Simulation summary

compound & space group & case & theory & remark & result & expt. \\
\hline
In$_{4}$ScLuS$_{8}$ & C2/m, #12 & - & HSE06 hybrid DFT & - & calculated energy band gap 0.00 eV & - \\
ScRhPt2 & P4/mmm & - & HISS & - & Debye temperature from elastic constants 384.3 K & - \\
InCdRbI$_{6}$ & P312, #149 & - & DFT (PBEsol) & - & K$_{0}$ 11 GPa & - \\
Zn$_{2}$HgCd$_{3}$Te$_{5}$Se & Cm, #8 & - & PET-OMat-S (machine-learned potential) & - & polycrystalline transverse sound velocity 1.667 km/s; Debye temperature from elastic constants 173.2 K & - \\
AlB$_{4}$N$_{5}$ & I$\bar{4}$m2, #119 & -2% axial strain in the [110] direction & DFT (PBEsol) & - & lowest optical phonon frequency at Γ (imaginary shown as negative) 236.2 1/cm; isotropic average of the lattice thermal conductivity tensor at 300 K 258.5 W m-1 K-1; lattice thermal conductivity perpendicular to the c axis at 300 K 319.3 W m-1 K-1; direction-averaged lattice contribution to the thermal conductivity at 300 K with every element isotopically pure 299.9 W m-1 K-1 & - \\
AlBN2 & Pm & +0.75% biaxial strain in the (100) plane & r2SCAN+rVV10 & - & first-shell N bond distance (max.) 1.618 Å; out-of-plane strain normal to (100) -0.329 % & - \\
TaNbN & P31m & - & rSCAN & doubtful: it includes the strain energy of another functional's geometry & E$_{f}$ -1.07 eV per atom & - \\
PbZrCa$_{2}$O$_{6}$ & R3, #146 & - & r2SCAN meta-GGA & - & static k value 17.9 & - \\
GeC$_{2}$O$_{4}$ & C2/c, #15 & - & HLE17 & doubtful & hole conductivity effective mass (directional harmonic mean) 2.315 m_e & - \\
CsLiSeO4 & F-43m & - & HSE06 hybrid DFT & - & calculated lowest direct band-gap energy E$_{dir}$ 6.148 eV & - \\
indium phosphate & I4$_{1}$/amd, #141 & using the LuPO$_{4}$ cell parameters & AM05 & - & calculated lowest direct band-gap energy E$_{dir}$ 2.804 eV & - \\
Sn$_{3}$Si$_{2}$Ge & Cm, #8 & - & DFT-LDA & - & average volume per atom 26.1 Å³/atom & - \\
PtZrHfSe$_{6}$ & Cm, #8 & - & r2SCAN+rVV10 & - & calculated energy band gap 0.85 eV & - \\
ilmenite-type zinc metatitanate & R$\bar{3}$, #148 & +2.25% axial strain along [0001] at fixed cross-section & r2SCAN meta-GGA & - & lowest optical phonon frequency at Γ (imaginary shown as negative) 126.5 1/cm; ⟨ε$_{∞}$⟩ 5.276; zero-frequency electronic refractive index (directional average) 2.297; signed birefringence (n$_{ε}$ − n$_{ω}$) -0.210 & - \\
ordered Zr$_{0.5}$Ti$_{0.5}$ZnSi$_{2}$ & P4mm, #99 & using the ZrTiCu$_{2}$Si$_{4}$ cell parameters & r2SCAN meta-GGA & - & average distance from each atom to its closest neighbor 2.568 Å; average distance from the Zn site to its 12 nearest neighbors 2.701 Å & - \\
damiaoite (In$_{2}$Pt) & - & +1.5% [110]/[001] shear strain & LDA (VWN) & - & DOS within ~0.2 eV of E$_{F}$ 0.387 states/eV per atom; average electron speed at the Fermi level 11.11 10⁵ m/s & - \\
VPt3 & Pm-3m & +2% uniaxial strain along [111], other dimensions held & LAK & - & DOS within ~0.2 eV of E$_{F}$ 0.825 states/eV per atom; DOS spin polarization near E$_{F}$ 41.69 %; max. atomic spin moment m$_{s}$ 1.769 μ_B; total energy per atom referenced to zero strain 6.242 meV/atom; longitudinal stress in uniaxial tension (+) or compression (−) 6.681 GPa & unstrained VPt3 (phase not stated): ordered moment 1 μB (for V, 1.7 K, atomically ordered) \\
Ga$_{3}$RuCaLi & R3m, #160 & ε$_{biax}$ = -0.75% in the (0001) plane & r2SCAN meta-GGA & - & average volume per atom 17.3 Å³/atom & - \\
ordered In$_{0.25}$Al$_{0.75}$As$_{0.25}$Sb$_{0.75}$ & R3m, #160 & using the GaAl$_{3}$AsSb$_{3}$ cell parameters & HSE06 hybrid DFT & - & calculated lowest direct band-gap energy E$_{dir}$ 0.487 eV & - \\
Ga$_{2}$Al$_{3}$P$_{2}$Bi$_{3}$ & R3m, #160 & - & DFT (PBEsol) & - & lowest optical phonon frequency at Γ (imaginary shown as negative) 24.31 1/cm; isotropic average of the lattice thermal conductivity tensor at 300 K 8.320 W m-1 K-1; lattice thermal conductivity perpendicular to the c axis at 300 K 10.20 W m-1 K-1; direction-averaged lattice contribution to the thermal conductivity at 300 K with every element isotopically pure 8.344 W m-1 K-1 & - \\
MnV$_{2}$ & I4/mmm, #139 & ε$_{biax}$ = -0.5% in the (110) plane & r2SCAN+rVV10 & - & average volume per atom 12.0 Å³/atom & - \\
Ir$_{8}$Mn & I4/mmm, #139 & - & r2SCAN+rVV10 & - & calculated energy band gap 0.00 eV & - \\
Ga$_{2}$In$_{5}$P$_{5}$As$_{2}$ & R3m, #160 & ε$_{biax}$ = +1.5% in the (0001) plane & DFT (PBEsol) & - & lowest optical phonon frequency at Γ (imaginary shown as negative) 29.77 1/cm & - \\
chromium(III) fluoride & R$\bar{3}$c, #167 & - & HISS & - & calculated energy band gap 5.94 eV & - \\